When random substitution of nickel by vanadium in orthorhombic nickel monosilicide (NiSi) (Pnma) (6% of Ni sites or 3.1 defects per 100 total sites, initial magnetic moments parallel) is calculated with DFT (PBEsol), the rms displacement u_rms of atoms from their lattice sites is 0.08 Å and the maximum principal strain of any cell against the equal-volume ideal crystal, uncertainty up to 2 percentage points is 2.2 %.